YAlN2 (space group P4/mmm) by r2SCAN meta-GGA (remark: without LO-TO splitting) → highest optical phonon frequency at Γ 627 cm-1
Ti₃S₅Te, two-dimensional (2D) nanosheet by DFT (PBE) → formation energy from the elements -1.22 eV/atom
cubic lithium bismuthide by r2SCAN meta-GGA → atomic volume 19.0 Å³ per atom
ordered Ga₀.₂Sc₀.₈N (space group R3̄m) by DFT (PBE) → conduction-band effective mass 0.32 m_0
In₃NPAs (space group P3m1) by DFT (PBE) → formation energy from the elements 0.03 eV/atom
ordered TaTe₀.₂₅Se₁.₇₅ (space group P3m1) by r2SCAN meta-GGA (remark: doubtful: it includes the strain energy of another functional's geometry) → formation energy from the elements -0.84 eV/atom
YLiOSe (space group P3m1), on the lattice of YLiOTe by GW (G₀W₀@PBE) → calculated E_gap 2.29 eV
Mg2PCl (space group R3m) by MACE-MPA-0 (machine-learned potential) → lowest zone-centre optic mode frequency (negative when imaginary) 53.87 cm-1
ordered W₀.₅Mo₀.₅S₂, two-dimensional (2D) nanosheet, at the lattice parameters of WMoSe₄ by revPBE → E_vac − E_VBM 5.50 eV
HgZn₄S₃Se₂ (space group Cm), biaxially strained by +1% in the (0001) plane by DFT (PBEsol) (remark: doubtful: the gap is so narrow that the bands may be inverted) → direction-averaged hole mass mh (harmonic mean) 0.177 m_0
ordered MnS₀.₅Se₀.₅ (space group C2/m), -0.8% uniaxial strain parallel to [001] by HSE06 hybrid DFT → calculated E_gap 2.23 eV
GaAlB₂N₄ (space group P3m1) by r2SCAN+rVV10 → calculated E_gap 0.00 eV
CdSn2O3, sheet, on the lattice of MgSn2O3 by DFT (PBE) → nearest-neighbor distance averaged over all atoms 2.211 angstrom, geometric thickness (center to center of the outermost atoms) 2.308 angstrom, ⟨dNN⟩ (Cd site, 4-fold coordination) 2.208 angstrom
Y₃Sc₄InN₈ (space group Pm), at 3 GPa by HSE06 hybrid DFT → calculated E_gap 1.48 eV
WMoS₃Se (space group P3m1), -3.6% uniaxial strain parallel to [0001] by LDA (VWN) → calculated E_gap 0.37 eV
SCl6 (space group Im-3m) by r2SCAN+rVV10 → atomic volume 25.3 Å³ per atom